First-principles data

| crystal | space group | functional | result |
|---|---|---|---|
| WMnO3F2 | Cmcm | r²SCAN+U | average manganese spin moment with its induced spin polarisation included 5 μ_B |
| CuLuEuS3 | Cmcm | r²SCAN+U | average europium spin moment with its induced spin polarisation included 6.99 μ_B |
| NiCaGe2O6 | C2/c | r²SCAN+U | average nickel spin moment with its induced spin polarisation included 2 μ_B |
| TlMnVF6 | C2 | r²SCAN+U | average manganese spin moment with its induced spin polarisation included 5 μ_B; average vanadium spin moment with its induced spin polarisation included 2 μ_B |
| MoHg3Te2F6 | C2/m | r²SCAN+U+rVV10 | average molybdenum spin moment with its induced spin polarisation included 2 μ_B |
| NbCoBaO5 | C2/c | r²SCAN+U | average cobalt spin moment with its induced spin polarisation included 4 μ_B |
| Mn4Ag3SrO12 | Im-3 | r²SCAN | average manganese spin moment with its induced spin polarisation included 3.42 μ_B |
| Cs2KCdF6 | Fm-3m | r²SCAN | average cadmium spin moment with its induced spin polarisation included 0.34 μ_B; average fluorine spin moment with its induced spin polarisation included 0.11 μ_B |